First-principles data

Sn₂TiTe₆ [C2/m]
functional: rVV10
unit-cell edge length a: 14.77 angstrom
lattice parameter b: 4.070 angstrom
c-axis lattice parameter: 9.586 angstrom
density: 6.100 g/cm3
mean nearest-neighbour (NN) spacing: 2.904 angstrom
conventional-cell β: 96.87 deg

ZrSHCl [R3m], -2.4% axial strain in the [1-100] direction
functional: r2SCAN+D3(BJ)
unit-cell edge length a: 3.440 angstrom
c-axis lattice parameter: 19.23 angstrom
density: 3.976 g/cm3
mean nearest-neighbour (NN) spacing: 2.275 angstrom
shortest Cl–neighbor distance in the first coordination shell: 2.598 angstrom
longest Cl–X distance (X = first-shell neighbor): 2.698 angstrom

SrMg₂F₆ [P-31m]
functional: DFT-r2SCAN
unit-cell edge length a: 5.228 angstrom
c-axis lattice parameter: 5.181 angstrom
density: 3.389 g/cm3
mean nearest-neighbour (NN) spacing: 2.034 angstrom

MgZrZn [P4/nmm]
functional: DFT-r2SCAN
unit-cell edge length a: 3.128 angstrom
c-axis lattice parameter: 11.98 angstrom
density: 5.122 g/cm3
mean nearest-neighbour (NN) spacing: 2.855 angstrom
mean Mg–neighbor distance (12 nearest neighbors): 3.045 angstrom

ordered Ga₀.₇₅Al₀.₂₅Sb [Amm2], +2.4% axial strain in the [001] direction
functional: DFT-HSE06
unit-cell edge length a: 4.321 angstrom
lattice parameter b: 8.635 angstrom
c-axis lattice parameter: 12.58 angstrom
density: 5.119 g/cm3
mean nearest-neighbour (NN) spacing: 2.669 angstrom
shortest Ga–neighbor distance in the first coordination shell: 2.666 angstrom

TiSnPtSe₆ [P312]
functional: r2SCAN+rVV10
unit-cell edge length a: 6.395 angstrom
c-axis lattice parameter: 6.155 angstrom
density: 6.364 g/cm3
mean nearest-neighbour (NN) spacing: 2.550 angstrom
shortest Sn–neighbor distance in the first coordination shell: 2.693 angstrom
longest Sn–X distance (X = first-shell neighbor): 2.693 angstrom

BaSr₃Pd [Pm-3m]
functional: DFT-r2SCAN
unit-cell edge length a: 6.154 angstrom
density: 3.610 g/cm3
mean nearest-neighbour (NN) spacing: 3.332 angstrom

Fr2NbSeCl5 [I4mm], -1.5% uniaxial strain along [001]
functional: DFT-r2SCAN
unit-cell edge length a: 7.570 angstrom
c-axis lattice parameter: 10.49 angstrom
density: 4.391 g/cm3
mean nearest-neighbour (NN) spacing: 2.715 angstrom
shortest Nb–neighbor distance in the first coordination shell: 2.331 angstrom
longest Nb–X distance (X = first-shell neighbor): 2.586 angstrom

ordered Ge₀.₂₅Si₀.₇₅O₂ [C2/m]
functional: DFT-r2SCAN
unit-cell edge length a: 8.468 angstrom
lattice parameter b: 5.444 angstrom
c-axis lattice parameter: 4.245 angstrom
density: 4.835 g/cm3
mean nearest-neighbour (NN) spacing: 1.772 angstrom
conventional-cell β: 90.44 deg

ordered Cd₀.₂₅Hg₀.₂₅Zn₀.₅Se [I-4]
functional: DFT-HSE06
unit-cell edge length a: 5.945 angstrom
c-axis lattice parameter: 11.76 angstrom
density: 6.070 g/cm3
mean nearest-neighbour (NN) spacing: 2.522 angstrom

Nb₅Fe [P4/mmm], +0.8% biaxial strain parallel to (001)
functional: DFT-r2SCAN
unit-cell edge length a: 3.269 angstrom
c-axis lattice parameter: 9.600 angstrom
density: 8.425 g/cm3
mean nearest-neighbour (NN) spacing: 2.793 angstrom
shortest Fe–neighbor distance in the first coordination shell: 2.748 angstrom
longest Fe–X distance (X = first-shell neighbor): 2.748 angstrom

ordered Mg₀.₆Zn₀.₄S₀.₆Se₀.₄ [R3m], -2.25% axial strain in the [1-100] direction
functional: DFT-PBEsol
unit-cell edge length a: 3.939 angstrom
c-axis lattice parameter: 49.09 angstrom
density: 3.402 g/cm3
mean nearest-neighbour (NN) spacing: 2.386 angstrom
shortest Mg–neighbor distance in the first coordination shell: 2.426 angstrom
longest Mg–X distance (X = first-shell neighbor): 2.579 angstrom

ordered In₀.₂₅Al₀.₇₅P [Amm2]
functional: DFT-r2SCAN
unit-cell edge length a: 3.943 angstrom
lattice parameter b: 7.890 angstrom
c-axis lattice parameter: 11.15 angstrom
density: 3.060 g/cm3
mean nearest-neighbour (NN) spacing: 2.386 angstrom
shortest In–neighbor distance in the first coordination shell: 2.497 angstrom

Ge3Se4O2 [P1], -1.2% biaxial strain in the (010) plane
functional: DFT-r2SCAN
unit-cell edge length a: 5.876 angstrom
lattice parameter b: 6.064 angstrom
c-axis lattice parameter: 6.675 angstrom
density: 4.554 g/cm3
mean nearest-neighbour (NN) spacing: 2.037 angstrom
shortest Ge–neighbor distance in the first coordination shell: 1.768 angstrom

AlB2-type NbB2 [P6/mmm]
functional: DFT-r2SCAN
unit-cell edge length a: 3.101 angstrom
c-axis lattice parameter: 3.325 angstrom
density: 6.866 g/cm3
mean nearest-neighbour (NN) spacing: 2.008 angstrom
mean Nb–neighbor distance (12 nearest neighbors): 2.443 angstrom
expt.: a = 3.089, c = 3.303 Å (AlB2 type (C32), ideal composition, X-ray diffraction), density 6.97 g/cm³ (hexagonal)

In2Al3P2Sb3 [R3m], at 1 GPa
functional: DFT-r2SCAN
unit-cell edge length a: 4.256 angstrom
c-axis lattice parameter: 52.36 angstrom
density: 4.475 g/cm3
mean nearest-neighbour (NN) spacing: 2.558 angstrom
shortest Sb–neighbor distance in the first coordination shell: 2.625 angstrom
longest Sb–X distance (X = first-shell neighbor): 2.790 angstrom